## SnAs4Se7 (P-3m1)
r²SCAN+rVV10 results
V/N: 23.6 Å3/atom

## Mg6Cd2S5Te3 (P3m1, trigonal), ε_biax = +0.5% in the (0001) plane
hybrid DFT (HSE06) results
a: 4.259 Å
unit-cell parameter c: 27.71 Å
ρ: 3.486 g cm⁻³
average distance from each atom to its closest neighbor: 2.552 Å
min. Mg–1NN distance: 2.433 Å
largest Mg–ligand distance in the first coordination shell: 2.798 Å

## C5H8O3S2 (P2_1/c, monoclinic), external pressure of 2 GPa
rev-vdW-DF2 results
theoretical lowest direct bandgap: 2.898 eV

## Ca2TeF2 (P-3m1, trigonal), ε_biax = -1% in the (11-20) plane
DFT (LDA) results
theoretical band gap: 1.39 eV

## perovskite RuYO3
DFT (r2SCAN) results
net spin moment: 0.20 μB per atom

## Ag3KS2 (R-3m, rhombohedral)
hybrid DFT (HSE06) results
remark: doubtful
theoretical band gap: 0.62 eV

## Co4Fe (R-3m)
hybrid DFT (HSE06) results
theoretical band gap: 0.00 eV

## InPd4Au (Cmmm, orthorhombic)
hybrid DFT (HSE06) results
remark: doubtful: it relaxed to a cell whose proportions differ from the given one's by over 8%
bulk modulus B_0: 151 GPa

## CuLuBaTe3 (Cmcm, orthorhombic)
B3PW91 results
threshold energy for strong absorption (10 per micrometer): 3.395 eV
R(589 nm): 24.54 %
n(589 nm): 2.963
extinction coefficient at 589 nm: 0.032
n(193 nm): 2.338
extinction coefficient at 193 nm: 1.989

## C4H6I2N2Zn (Cmcm, orthorhombic), external pressure of 8 GPa
HSE06+D3(BJ) results
remark: doubtful
direction-averaged hole mass m_h (harmonic mean): 0.561 mₑ

## Mn2FeCoO4 (I-4)
DFT-PBEsol results
remark: not the ground state
formation enthalpy: -0.90 eV per atom

## AlTaNi2 (P4/mmm, tetragonal)
DFT (r2SCAN) results
theoretical band gap: 0.00 eV
lab value: AlTaNi2 (Heusler, Fm-3m): band gap = 0 eV (a metal, no gap)

## Pb2ZnBa (I4/mmm, tetragonal)
DFT-PBEsol results
V/N: 28.6 Å3/atom

## Fe12Pt3Co (P4/mmm, tetragonal)
DFT-PBEsol results
net spin moment: 2.22 μB per atom

## TiCo4Pt (F-43m), -1.5% biaxial strain in the (111) plane
SevenNet-l3i5 (machine-learned potential) results
strain energy: -0.319 meV atom⁻¹
half-trace of the in-plane stress tensor (compression negative): -3.593 GPa

## Sb5Ga2P6As (R3m)
SevenNet-l3i5 (machine-learned potential) results
V/N: 29.0 Å3/atom